Calculated properties

We ran HSE06 on triclinic silver zinc tungsten oxide AgZn$_2$WO$_6$ in P1, no. 1 and found that its theoretical minimum direct band gap is 2.07 eV and its theoretical E$_g$^SOC is 1.87 eV.
We ran r2SCAN on tetragonal lanthanum gold oxide La$_2$AuO$_2$ in I4/mmm, no. 139 and found that its Drude plasma frequency is 3.24 eV, its RMS Fermi velocity is 5.51 ×10⁵ m/s, its interconnect figure of merit ρλ is 25.9 ×10⁻¹⁶ Ω m², its minimum plasma energy ħω_p is 0.47 eV, its maximum plasma energy ħω_p is 3.96 eV and its resistivity scaling figure of merit ρλ for the best axis is 17.4 ×10⁻¹⁶ Ω m².
We ran r²SCAN with spin–orbit coupling on YInF6 in Fm-3m and found that its r²SCAN bandgap including SOC is 6.88 eV.
When monoclinic lanthanum diselenide in P2$_1$/c, no. 14 is calculated with r²SCAN+rVV10, the stiffness matrix element C$_{44}$ is 54.7 GPa, the stiffness matrix element C$_{55}$ is 32.6 GPa, the stiffness matrix element C$_{66}$ is 32.9 GPa, the stiffness matrix element C$_{15}$ is 0.4 GPa, the stiffness matrix element C$_{25}$ is 2.1 GPa and the stiffness matrix element C$_{35}$ is 3.5 GPa.